First-principles data

1. Ba3AuGa in Fmmm, neutral Ba vacancy (4-fold site), 30-atom cell, from the pure elements: r2SCAN+SOC formation enthalpy 1.14 eV
2. Cu2ZnI4 in I-42m, neutral I-on-Cu antisite, 35-atom cell, from the pure elements: r2SCAN meta-GGA formation enthalpy 1.35 eV
3. Ga2In2S3Se3 in Cm, neutral vacancy on the indium sublattice (V_In) (5-fold site), 30-atom supercell, elemental reference states: r2SCAN+rVV10 (remark: doubtful: it includes the strain energy of another functional's geometry) formation enthalpy 3.07 eV
4. SrCo2N2 in I4/mcm, neutral B interstitial, 30-atom cell, from the pure elements: SevenNet-l3i5 (machine-learned potential) formation enthalpy 0.07 eV
5. Ga2AuSe4 in P-42m, neutral gallium self-interstitial (Ga_i), 28-atom supercell, elemental reference states: r2SCAN meta-GGA formation enthalpy -1.90 eV
6. BaMg6Ag2 in P4/mmm, neutral Mg-on-Ag antisite, 36-atom cell, from the pure elements: r2SCAN+SOC (remark: doubtful: it includes the strain energy of another functional's geometry) formation enthalpy 0.54 eV
7. Rh3ScB4 in P6_3/m, neutral vacancy on the rhodium sublattice (V_Rh), 32-atom supercell, elemental reference states: mBEEF (remark: doubtful: it includes the strain energy of another functional's geometry) formation enthalpy 3.53 eV
8. Ge11Si in P31m, neutral vacancy on the germanium sublattice (V_Ge) (site 2 of 5), 72-atom supercell, Ge-rich conditions: optB88-vdW (remark: doubtful: it includes the strain energy of another functional's geometry) formation enthalpy 1.45 eV